First-principles data

Formula, System, Method, Remark, Broken back-bond count per simulation cell
"fluorinated α-Al2O3(0001), with 15.3 bridging F per nm², after replacing 2.9 O per nm² by 2 F each", 1.37 nm² cell, r2SCAN+rVV10, "a rebuilt layer, which a real surface needn't reach", 2
"(100)-(2×1) Si0.5Ge0.5 with a single H on each dimer atom, after trading 4.9 H per nm² for F", 1.23 nm² cell, r2SCAN+rVV10, "a rebuilt layer, which a real surface needn't reach; one random arrangement of the alloy", 6
"initially bare GaAs(110), after adsorbing 5.9 Cl per nm²", 1.35 nm² cell, r2SCAN+rVV10, "a rebuilt layer, which a real surface needn't reach", 8
OH-terminated α-quartz SiO2(0001) (9.7 geminal OH per nm²) after uptake of 1.4 HF per nm², 1.44 nm² cell, r2SCAN+rVV10, -, 0.0